First-principles data

gaseous WCl5⁺, cation of: tungsten pentachloride / ωB97M-V//ωB97X-D3(BJ) / lowest-energy spin multiplicity: 1
electron-impact fragmentation of ReF2 gas into the cation ReF⁺ and the atomic anion F⁻ / B2GP-PLYP-D3(BJ)//ωB97X-D3(BJ) (remark: not checked against measurements) / thermodynamic threshold (T = 0 K): 10.22 eV
the reactant complex of the gas-phase reaction Zr(N(CH3)2)4 + Si(NH2)4 → Zr(NHSi(NH2)3)(N(CH3)2)3 + HN(CH3)2, singlet; second reactant: a molecular model of an amino group; surface modeled: silicon nitride / PW6B95-D3(BJ)//ωB97X-D3(BJ) (remark: not checked against measurements) / ΔH(298 K) relative to separated reactants: -77.7 kJ/mol
CoAl [Pm-3m], B trapped at a vacancy of Al, B next to 8 Co and 6 Al / RPBE on rescaled r2SCAN geometries (remark: not checked against measurements; run without spin, though r2SCAN would give the crystal moments) / interstitial B–vacancy binding energy without zero-point correction (positive = attractive): 3.77 eV / B–vacancy binding energy (relative to interstitial B, positive for attraction, with r2SCAN ZPE correction): 3.87 eV